Simulation summary

compound & system & theory & remark & thermodynamic transition level (+2/0) with respect to the valence band maximum of orthorhombic HfO$_2$ [eV] & (+2/0) CTL below the CBM of orthorhombic HfO$_2$ [eV] & +2/0 trap level above the valence band edge of amorphous SiO$_2$ [eV] & energy from the +2/0 transition level up to the amorphous SiO$_2$ CBM [eV] \\
\hline
O vacancy close to the o-HfO$_2$(100)/a-SiO$_2$ heterointerface & z = 3.0 Å into a-SiO$_2$ (z = 0 at interface 1), bonding neighbors: 2 Si & HSE06 & one site in one model; this method missed its lab check & 2.29 & 3.74 & 2.80 & 4.67 \\